compound & system & functional & remark & result \\
\hline
polar orthorhombic (Pca21) Hf0.5Zr0.5O2 with Gd on 12.5% of the cation sites and F on 6.25% of the anion sites & stress-free, one quasi-random Hf14Zr14Gd4O60F4 cell, lowest unconstrained path found for polarization reversal in 32 formula units & r2SCAN+rVV10 & 4f levels left out & V/N$_{cation}$ at the transition state 34.64 Å^3; calculated VBM–CBM gap (at the transition state) 4.59 eV \\
B+Y co-substituted AlN in the zinc blende structure (cation site fractions: B 4.17%, Y 4.17%) & unstressed, disorder represented by a single Al$_{44}$B$_2$Y$_2$N$_{48}$ quasirandom cell & r2SCAN+rVV10 & - & cell volume normalised by the number of cation sites 20.90 Å^3 \\
vacancy-compensated Ca-doped Pca2₁ HfO$_2$, Ca on 6.25% of cation sites and vacancies on 3.12% of O sites & (001) epitaxial film, -2% biaxial strain, alloy modeled by one Hf$_{30}$Ca$_2$O$_{62}$ SQS, polarization reversal of 32 formula units along the lowest path found without constraints & r2SCAN+rVV10 & - & V/N$_{cation}$ at the transition state 32.68 Å^3; calculated VBM–CBM gap (at the transition state) 4.06 eV \\
wurtzite AlN with Ga on 16.7% of the cation sites and Y on 16.7% of the cation sites & stress-free, one quasi-random Al32Ga8Y8N48 cell, lowest unconstrained path found for polarization reversal in 48 formula units & r2SCAN+rVV10 & - & V/N$_{cation}$ at the transition state 23.70 Å^3; c/a (TS) 1.616; calculated VBM–CBM gap (at the transition state) 3.01 eV \\
wurtzite GaN with Li on 4.17% of the cation sites and Nb on 4.17% of the cation sites & stress-free, one quasi-random Ga44Li2Nb2N48 cell, lowest unconstrained path found for polarization reversal in 48 formula units & r2SCAN+rVV10 & - & V/N$_{cation}$ at the transition state 23.38 Å^3; c/a (TS) 1.637; calculated VBM–CBM gap (at the transition state) 1.87 eV \\
antipolar orthorhombic (Pbca) HfO$_2$ doped with 3.12 cat.% Be, charge-compensated by oxygen vacancies on 1.56% of the O sites & epitaxial constraint: polar phase (001), biaxial strain 0%, orientation of lowest energy for this phase, 1 SQS, Hf$_{31}$BeO$_{63}$ & r2SCAN+rVV10 & - & cell volume normalised by the number of cation sites 32.91 Å^3; average biaxial film stress σ$_f$ (compressive negative) 0.7 GPa \\
polar Pca2₁ phase of Hf$_{0.5}$Zr$_{0.5}$O$_2$ doped with N on 3.12% of anion sites and compensated by vacancies on 1.56% of O sites & (001) epitaxial film, 0% biaxial strain, alloy modeled by one Hf$_{16}$Zr$_{16}$O$_{61}$N$_2$ SQS, polarization reversal of 32 formula units along the lowest path found without constraints & r2SCAN+rVV10 & - & V/N$_{cation}$ at the transition state 33.63 Å^3; calculated VBM–CBM gap (at the transition state) 3.53 eV \\
Sr/Hf co-substituted GaN in the layered hexagonal phase, kept flat, with cation-site fractions of 12.5% and 12.5%, respectively & unstressed, disorder represented by a single Ga$_{36}$Sr$_6$Hf$_6$N$_{48}$ quasirandom cell & r2SCAN+rVV10 & - & cell volume normalised by the number of cation sites 24.93 Å^3; ratio of the c to the a lattice parameter 1.372 \\
tetragonal (P42/nmc) Hf0.5Zr0.5O2 with Pr on 12.5% of the cation sites and compensating vacancies on 3.12% of the O sites & stress-free, one quasi-random Hf14Zr14Pr4O62 cell & r2SCAN+rVV10 & the tetragonal cell is distorted, and is tetragonal only on average & cell volume normalised by the number of cation sites 34.20 Å^3 \\
tetragonal (P42/nmc) Hf0.5Zr0.5O2 with Eu on 12.5% of the cation sites and compensating vacancies on 3.12% of the O sites & stress-free, one quasi-random Hf14Zr14Eu4O62 cell & r2SCAN+rVV10 & the tetragonal cell is distorted, and is tetragonal only on average; nearer to cubic than to tetragonal & cell volume normalised by the number of cation sites 33.91 Å^3 \\
tetragonal (P42/nmc) phase of Hf$_{0.75}$Zr$_{0.25}$O$_2$ doped with Ga on 12.5% of cation sites, with 3.12% of the O sites vacant for charge compensation & unstressed, disorder represented by a single Hf$_{21}$Zr$_7$Ga$_4$O$_{62}$ quasirandom cell & r2SCAN+rVV10 & the tetragonal cell is distorted, and is tetragonal only on average & cell volume normalised by the number of cation sites 32.71 Å^3 \\
orthorhombic Hf$_{0.5}$Zr$_{0.5}$O$_2$ (space group Pbca, antipolar) & epitaxial constraint: polar phase (011), biaxial strain 0%, orientation of lowest energy for this phase, 1 SQS, Hf$_{16}$Zr$_{16}$O$_{64}$ & r2SCAN+rVV10 & - & cell volume normalised by the number of cation sites 33.35 Å^3; average biaxial film stress σ$_f$ (compressive negative) 1.0 GPa \\
Ca-substituted ZnO in the layered hexagonal phase, kept flat, with Ca at 25% cation-site occupancy & lattice-matched in plane to wurtzite (0001), biaxially strained by -3%, one SQS supercell (Zn$_{36}$Ca$_{12}$O$_{48}$) & r2SCAN+rVV10 & - & cell volume normalised by the number of cation sites 25.23 Å^3; ratio of the c to the a lattice parameter 1.667; average biaxial film stress σ$_f$ (compressive negative) -11.5 GPa \\
vacancy-compensated Tm-doped Pca2₁ HfO$_2$, Tm on 12.5% of cation sites and vacancies on 3.12% of O sites & stress-free, one Hf$_{28}$Tm$_4$O$_{62}$ SQS, homogeneous ferroelectric reversal along the tetragonal-mediated path & r2SCAN+rVV10 & 4f levels left out & V/N$_{cation}$ at the transition state 33.57 Å^3; calculated VBM–CBM gap (at the transition state) 4.52 eV \\
vacancy-compensated Sr-doped Pca2₁ Hf$_{0.25}$Zr$_{0.75}$O$_2$, Sr on 3.12% of cation sites and vacancies on 1.56% of O sites & cell relaxed to zero stress, single Zr$_{24}$Hf$_7$SrO$_{63}$ SQS, all units switched together through Pbcm, oxygen penetrating the cation planes & r2SCAN+rVV10 & - & V/N$_{cation}$ at the transition state 33.21 Å^3; calculated VBM–CBM gap (at the transition state) 3.73 eV \\
polar o-phase (Pca21) HfO$_2$ containing uncompensated O vacancies at a site concentration of 3.12% & (111) film, +2% biaxial, Hf$_{32}$O$_{62}$ cell, uniform switching via Pbcm (O across cation planes) & r2SCAN+rVV10 & - & V/N$_{cation}$ at the transition state 32.98 Å^3; calculated VBM–CBM gap (at the transition state) 1.91 eV \\
Li/Al co-substituted ZnO in the layered hexagonal phase, kept flat, with cation-site fractions of 8.33% and 8.33%, respectively & unstressed, disorder represented by a single Zn$_{40}$Li$_4$Al$_4$O$_{48}$ quasirandom cell & r2SCAN+rVV10 & - & cell volume normalised by the number of cation sites 21.83 Å^3; ratio of the c to the a lattice parameter 1.295 \\
Ga+Lu co-substituted AlN in the zinc blende structure (cation site fractions: Ga 16.7%, Lu 16.7%) & unstressed, disorder represented by a single Al$_{32}$Ga$_8$Lu$_8$N$_{48}$ quasirandom cell & r2SCAN+rVV10 & - & cell volume normalised by the number of cation sites 22.86 Å^3 \\
polar orthorhombic (Pca21) ZrO2 with Mg on 3.12% of the cation sites and Nb on 6.25% of the cation sites & stress-free, one quasi-random Zr29Nb2MgO64 cell, uniform polarization reversal through the tetragonal structure & r2SCAN+rVV10 & - & V/N$_{cation}$ at the transition state 33.83 Å^3; calculated VBM–CBM gap (at the transition state) 3.76 eV \\
polar Pca2₁ phase of ZrO$_2$ doped with N on 3.12% of anion sites and compensated by vacancies on 1.56% of O sites & (111)-oriented film under +2% in-plane biaxial strain, Zr$_{32}$O$_{61}$N$_2$ cell, homogeneous polarization reversal in which the polar layers become spacers and the spacers become polar & r2SCAN+rVV10 & - & V/N$_{cation}$ at the transition state 34.65 Å^3; calculated VBM–CBM gap (at the transition state) 3.42 eV \\
t-phase Hf$_{0.5}$Zr$_{0.5}$O$_2$ (P42/nmc) doped with 6.25% Al (cation-site basis) and 3.12% Cl (anion-site basis) & unstressed, disorder represented by a single Hf$_{15}$Zr$_{15}$Al$_2$O$_{62}$Cl$_2$ quasirandom cell & r2SCAN+rVV10 & - & cell volume normalised by the number of cation sites 33.95 Å^3 \\
vacancy-compensated Sc-doped Pca2₁ Hf$_{0.25}$Zr$_{0.75}$O$_2$, Sc on 12.5% of cation sites and vacancies on 3.12% of O sites & cell relaxed to zero stress, single Zr$_{21}$Hf$_7$Sc$_4$O$_{62}$ SQS, all units switched together through Pbcm, oxygen penetrating the cation planes & r2SCAN+rVV10 & - & V/N$_{cation}$ at the transition state 33.17 Å^3; calculated VBM–CBM gap (at the transition state) 3.52 eV \\
calcium- and silicon-codoped wurtzite AlN, with 16.7% and 16.7% of cation sites occupied, respectively & (0001) epitaxial film, +3% biaxial strain, alloy modeled by one Al$_{32}$Ca$_8$Si$_8$N$_{48}$ SQS, polarization reversal of 48 formula units along the lowest path found without constraints & r2SCAN+rVV10 & - & V/N$_{cation}$ at the transition state 23.13 Å^3; c/a (TS) 1.520; calculated VBM–CBM gap (at the transition state) 2.73 eV \\
polar orthorhombic (Pca21) ZrO2 with Ca on 3.12% of the cation sites and W on 3.12% of the cation sites & stress-free, one quasi-random Zr30CaWO64 cell, uniform polarization reversal with the polar and spacer layers swapping roles & r2SCAN+rVV10 & - & V/N$_{cation}$ at the transition state 34.14 Å^3; calculated VBM–CBM gap (at the transition state) 3.16 eV \\
t-phase HfO$_2$ (space group P42/nmc) with 6.25 cation% Ba and 12.5 cation% Ta & unstressed, disorder represented by a single Hf$_{26}$Ta$_4$Ba$_2$O$_{64}$ quasirandom cell & r2SCAN+rVV10 & the tetragonal cell is distorted, and is tetragonal only on average & cell volume normalised by the number of cation sites 34.17 Å^3 \\
polar orthorhombic (Pca21) ZrO$_2$ with Al on 3.12% of the cation sites and Cl on 1.56% of the anion sites & stress-free, one Zr$_{31}$AlO$_{63}$Cl SQS, homogeneous ferroelectric reversal along the tetragonal-mediated path & r2SCAN+rVV10 & - & V/N$_{cation}$ at the transition state 34.25 Å^3; calculated VBM–CBM gap (at the transition state) 4.51 eV \\
vacancy-compensated Al-doped Pca2₁ Hf$_{0.25}$Zr$_{0.75}$O$_2$, Al on 12.5% of cation sites and vacancies on 3.12% of O sites & unstressed, disorder represented by a single Zr$_{21}$Hf$_7$Al$_4$O$_{62}$ quasirandom cell & r2SCAN+rVV10 & a more distorted form of the stress-free polar phase is lower & cell volume normalised by the number of cation sites 33.22 Å^3; average anion off-centering along the polar direction, relative to the fluorite sites 0.172 angstrom \\
polar orthorhombic (Pca21) ZrO2 with Y on 6.25% of the cation sites and Mo on 3.12% of the cation sites & stress-free, one quasi-random Zr29Y2MoO64 cell, uniform polarization reversal through the tetragonal structure & r2SCAN+rVV10 & - & V/N$_{cation}$ at the transition state 34.33 Å^3; calculated VBM–CBM gap (at the transition state) 2.47 eV \\
In-substituted wurtzite GaN (8.33% cation-site substitution) & (0001) thin film, in-plane biaxial strain +3%, one Ga$_{44}$In$_4$N$_{48}$ quasirandom supercell, homogeneous ferroelectric switching along the path through the planar h-BN-like configuration & r2SCAN+rVV10 & - & V/N$_{cation}$ at the transition state 22.75 Å^3; c/a (TS) 1.458; calculated VBM–CBM gap (at the transition state) 1.78 eV \\
wurtzite Al$_{0.67}$Sc$_{0.33}$N with Si on 8.33% of the cation sites and C on 8.33% of the anion sites & zero external stress, single Al$_{28}$Sc$_{16}$Si$_4$C$_4$N$_{44}$ SQS cell, lowest-lying free (unconstrained) switching path found, 48-f.u. cell & r2SCAN+rVV10 & - & V/N$_{cation}$ at the transition state 23.15 Å^3; c/a (TS) 1.531; calculated VBM–CBM gap (at the transition state) 2.48 eV \\
antipolar orthorhombic (Pbca) ZrO2 with La on 6.25% of the cation sites and compensating vacancies on 1.56% of the O sites & clamped to the polar phase's (001) plane at -1% biaxial strain, in its own lowest orientation, one quasi-random Zr30La2O63 cell & r2SCAN+rVV10 & - & cell volume normalised by the number of cation sites 34.03 Å^3; average biaxial film stress σ$_f$ (compressive negative) -2.9 GPa \\
vacancy-compensated Er-doped Pca2₁ ZrO$_2$, Er on 6.25% of cation sites and vacancies on 1.56% of O sites & uniform cation-plane-crossing switching path through Pbcm (oxygen crosses), (001) film, ε$_{biax}$ = -2%, one quasirandom Zr$_{30}$Er$_2$O$_{63}$ cell & r2SCAN+rVV10 & 4f levels left out & V/N$_{cation}$ at the transition state 32.99 Å^3; calculated VBM–CBM gap (at the transition state) 3.32 eV \\